First-principles data

Be8SnTe10 (P2221, #17) / r²SCAN+rVV10 / volume 24.5 Å³/atom